Simulation summary

## ordered Hf₀.₆Zr₀.₄C in R-3m
PBEsol results
energy of formation: -0.99 eV per atom